| Crystal | Symmetry | System | Theory | Remark | Result |
|---|---|---|---|---|---|
| Ta3Sn | Pm-3n, #223 | -3.6% biaxial strain in the (001) plane | DFT-LDA | - | electronic density of states near the Fermi level (within about 0.2 eV) 0.961 states/eV per atom; energy relative to the unstrained structure 55.00 meV per atom; average in-plane normal stress (+ tensile, − compressive) -15.66 GPa |
| Ba3La | Fm-3m, #225 | - | MS2 | - | electronic density of states near the Fermi level (within about 0.2 eV) 1.144 states/eV per atom; average band velocity magnitude at EF 3.093 10⁵ m/s |
| NiB | Cmcm | -4.5% uniaxial strain along [010] | HISS | - | electronic density of states near the Fermi level (within about 0.2 eV) 0.176 states/eV per atom; average band velocity magnitude at EF 7.103 10⁵ m/s; energy relative to the unstrained structure 22.02 meV per atom; axial stress under uniaxial loading (tensile positive) -21.13 GPa |
| PtZn2 | I4/mmm, #139 | - | hybrid DFT (HSE06) | - | electronic density of states near the Fermi level (within about 0.2 eV) 0.319 states/eV per atom; average band velocity magnitude at EF 7.978 10⁵ m/s |
| Ga2Al3PN4 | R3m, #160 | - | OFR2 | - | electronic density of states near the Fermi level (within about 0.2 eV) 0.081 states/eV per atom |
| Ta2PtPd | Cmmm, #65 | +1.5% biaxial strain in the (001) plane | DFT (r2SCAN) | - | electronic density of states near the Fermi level (within about 0.2 eV) 0.601 states/eV per atom; average band velocity magnitude at EF 5.661 10⁵ m/s; average in-plane normal stress (+ tensile, − compressive) 7.232 GPa |
| Sc2AgGa | P4/mmm, #123 | - | hybrid DFT (HSE06) | - | electronic density of states near the Fermi level (within about 0.2 eV) 0.569 states/eV per atom |
| Sc3Ru2Ni | P4/mmm, #123 | - | DFT-LDA | - | electronic density of states near the Fermi level (within about 0.2 eV) 0.370 states/eV per atom |
| beta-WP2 | - | +1% biaxial strain in the (100) plane | DFT (r2SCAN) | - | electronic density of states near the Fermi level (within about 0.2 eV) 0.162 states/eV per atom; energy relative to the unstrained structure 3.946 meV per atom; average in-plane normal stress (+ tensile, − compressive) 4.247 GPa |
| Sc2TiZn | P4/mmm, #123 | - | DFT (r2SCAN) | - | electronic density of states near the Fermi level (within about 0.2 eV) 0.897 states/eV per atom; average band velocity magnitude at EF 2.306 10⁵ m/s |
| In2B2PSb3 | R3m, #160 | - | DFT-LDA | - | electronic density of states near the Fermi level (within about 0.2 eV) 0.182 states/eV per atom |
| rock salt ZnSe | - | +1% biaxial strain in the (001) plane | DFT (PBEsol) | - | electronic density of states near the Fermi level (within about 0.2 eV) 0.354 states/eV per atom; average band velocity magnitude at EF 4.833 10⁵ m/s; energy relative to the unstrained structure 1.636 meV per atom; average in-plane normal stress (+ tensile, − compressive) 1.415 GPa |
| V6GaSb | Pm-3, #200 | - | hybrid DFT (HSE06) | - | electronic density of states near the Fermi level (within about 0.2 eV) 0.935 states/eV per atom |
| La2Ga3Ge | Pmm2, #25 | - | AM05 | - | electronic density of states near the Fermi level (within about 0.2 eV) 0.352 states/eV per atom |
| Tl2Ga2AlAs5 | R3m | - | AM05 | - | electronic density of states near the Fermi level (within about 0.2 eV) 0.034 states/eV per atom |
| SrMgZn2Ge2 | P-3m1, #164 | -0.8% biaxial strain in the (0001) plane | SOGGA | - | electronic density of states near the Fermi level (within about 0.2 eV) 0.211 states/eV per atom; energy relative to the unstrained structure 0.920 meV per atom; average in-plane normal stress (+ tensile, − compressive) -1.109 GPa |
| ordered Sn0.2Ge0.8 | R3m, #160 | +1.6% uniaxial strain along [0001], other dimensions held | DFT (PBEsol) | - | electronic density of states near the Fermi level (within about 0.2 eV) 0.065 states/eV per atom; energy relative to the unstrained structure 2.422 meV per atom; axial stress under uniaxial loading (tensile positive) 1.842 GPa |
| Sc3As2S | Immm, #71 | at 20 GPa | DFT (PBEsol) | - | electronic density of states near the Fermi level (within about 0.2 eV) 0.256 states/eV per atom |
| Sc3S2 | R-3m, #166 | - | DFT-LDA | - | electronic density of states near the Fermi level (within about 0.2 eV) 0.941 states/eV per atom; Hill-averaged shear modulus GH 50.11 GPa; Young's modulus E in the Hill approximation 128.4 GPa; second-order elastic constant C11 175.3 GPa; second-order elastic constant C12 40.60 GPa; second-order elastic constant C13 70.82 GPa |
| PtIrNi2Al4 | Pmm2, #25 | - | DFT (PBEsol) | doubtful: the k-mesh, or the interpolation on it, may be too coarse | electronic density of states near the Fermi level (within about 0.2 eV) 0.343 states/eV per atom |
| CoPd5 | P-62m, #189 | - | MS-B86bl | - | electronic density of states near the Fermi level (within about 0.2 eV) 1.310 states/eV per atom; spin polarization P close to the Fermi level -75.16 %; largest single-site spin moment (m_max) 2.325 Bohr magnetons |
| FeNi3Al4 | P4/mmm | -1.2% biaxial strain in the (100) plane | DFT (r2SCAN) | - | electronic density of states near the Fermi level (within about 0.2 eV) 0.566 states/eV per atom; energy relative to the unstrained structure 2.298 meV per atom; average in-plane normal stress (+ tensile, − compressive) -2.495 GPa |
| BaPt3 | R-3m | - | DFT (PBEsol) | doubtful | electronic density of states near the Fermi level (within about 0.2 eV) 0.544 states/eV per atom; average band velocity magnitude at EF 5.564 10⁵ m/s |
| SrAl | R-3m, #166 | - | DFT (r2SCAN) | - | electronic density of states near the Fermi level (within about 0.2 eV) 0.504 states/eV per atom; average band velocity magnitude at EF 3.389 10⁵ m/s; direction-averaged Drude plasma frequency 2.076 eV; bare in-plane plasma frequency ωp,ab 2.359 eV; product of resistivity and electron mean free path, averaged over directions 51.02 10⁻¹⁶ Ω m²; basal-plane ρλ 40.97 10⁻¹⁶ Ω m² |
| ZrPtCuAl | F-43m, #216 | - | DFT (PBEsol) | - | electronic density of states near the Fermi level (within about 0.2 eV) 0.373 states/eV per atom; average band velocity magnitude at EF 3.728 10⁵ m/s; Hill-averaged shear modulus GH 27.91 GPa; Young's modulus E in the Hill approximation 79.36 GPa; second-order elastic constant C11 192.8 GPa; second-order elastic constant C12 156.8 GPa |
| PrIrSi | P4/nmm, #129 | - | hybrid DFT (HSE06) | - | electronic density of states near the Fermi level (within about 0.2 eV) 0.417 states/eV per atom; spin polarization P close to the Fermi level 73.75 %; largest single-site spin moment (m_max) 2.043 Bohr magnetons |
| WCuNi2 | I-4m2 | - | DFT-LDA | - | electronic density of states near the Fermi level (within about 0.2 eV) 0.926 states/eV per atom; average band velocity magnitude at EF 2.227 10⁵ m/s |
| V5Pt | Cmmm, #65 | - | DFT-LDA | - | electronic density of states near the Fermi level (within about 0.2 eV) 0.766 states/eV per atom |
| LaYSbTe | R3m | - | MS1 | - | electronic density of states near the Fermi level (within about 0.2 eV) 0.408 states/eV per atom; average band velocity magnitude at EF 6.422 10⁵ m/s |
| AgAl4 | R-3m | +1% uniaxial strain along [11-20] | hybrid DFT (HSE06) | doubtful | electronic density of states near the Fermi level (within about 0.2 eV) 0.264 states/eV per atom |
| WPdPt | Cmcm, #63 | +3.6% biaxial strain in the (100) plane | DFT (r2SCAN) | - | electronic density of states near the Fermi level (within about 0.2 eV) 0.604 states/eV per atom; energy relative to the unstrained structure 64.78 meV per atom; average in-plane normal stress (+ tensile, − compressive) 18.03 GPa |
| Sr2RuAlO6 | Fm-3m, #225 | +1% biaxial strain in the (001) plane | DFT (PBEsol) | not the ground state | electronic density of states near the Fermi level (within about 0.2 eV) 0.316 states/eV per atom; spin polarization P close to the Fermi level 10.75 %; largest single-site spin moment (m_max) 1.333 Bohr magnetons; energy relative to the unstrained structure 2.234 meV per atom; average in-plane normal stress (+ tensile, − compressive) 3.162 GPa |